Computed values

Cs3RhH4 (I4/mmm) by DFT (r2SCAN) -> formation enthalpy -0.30 eV atom⁻¹
Fe3O3(OH)2 (P2_1/m) by r²SCAN+U (remark: the magnetic order is undecided) -> magnetic moment 0.10 μB/atom